HISS run on Zr2Ag3 (I4/mmm) finished: calculated E_g = 0.00 eV